{"formula": "B2Se3", "sg": "R-3c", "xc": "rev-vdW-DF2", "hole mass (harmonic mean over directions) [m_e]": 0.457}
{"formula": "zircon-type ScPO4", "sg": "I41/amd", "case": "+1% biaxial strain in the (001) plane, other dimensions held", "xc": "LDA", "remark": "doubtful", "hole mass (harmonic mean over directions) [m_e]": 2.268}